First-principles data

Crystal, Symmetry, System, Theory, Remark, Result
orthorhombic ZnGa2SiAs2P2, "Fmm2, No. 42", -, r2SCAN+D4, -, energy of mixing from ZnGa2SiAs4 and ZnGa2SiP4 in the I-42m structure 7.999 meV/atom
rhombohedral GeBi2Te4, "R-3m, No. 166", -, LDA, -, lowest optical phonon at the zone centre (negative if imaginary) 34.98 cm⁻¹
K3LaTb2S6, C2/m, -, PBEsol, -, mean distance from Tb to its 6 nearest neighbours 2.756 Å; mean distance from La to its 6 nearest neighbours 2.859 Å
MgPbSe2, Pmn21, -, PBEsol, doubtful, hole mass (harmonic mean over directions) 0.961 m_e
orthorhombic TiNbAl4, "Amm2, No. 38", -, r2SCAN+SOC, -, volume 15.9 Å³ per atom
tetragonal Y4Ru3In, "P4/mmm, No. 123", -, PET-OMat-S (machine-learned potential), -, elastic constant C44 37.39 GPa; Poisson's ratio (Hill average) 0.322; longitudinal speed of sound in a polycrystal 4.386 km/s; transverse speed of sound in a polycrystal 2.248 km/s; elastic Debye temperature 270.2 K
trigonal InSiO3, "P-31m, No. 162", -, MS-PBEl, -, formation energy -1.87 eV per atom
TiNiPd2, P4/mmm, at 6 GPa, PET-OMat-S (machine-learned potential), -, volume 13.6 Å³ per atom
Ag3NbSeTe3, R3m, -, PBEsol, without LO-TO splitting, highest zone-center phonon frequency 278 cm⁻¹
Ru3Ga, Fm-3m, -, LDA, -, volume 13.4 Å³ per atom
cubic YPdAs, "F-43m, No. 216", -, r2SCAN, -, lowest optical phonon at the zone centre (negative if imaginary) 144.8 cm⁻¹
hexagonal ScRh3, "P63/mmc, No. 194", -, PBEsol, -, bulk modulus 208 GPa
monoclinic Ca4Cd2SbAsBi2, "Cm, No. 8", -, r2SCAN, -, volume 29.3 Å³ per atom
monoclinic CsRb3Pb4I12, "Pm, No. 6", -, AM05, -, mean electron effective mass 0.48 electron masses
trigonal Zr6C, "P-31m, No. 162", -, r2SCAN+SOC, -, formation energy -0.27 eV per atom
CuAl2-type AgIn2, -, -3% (110) biaxial strain, PBEsol, doubtful, energy relative to the unstrained cell 6.516 meV/atom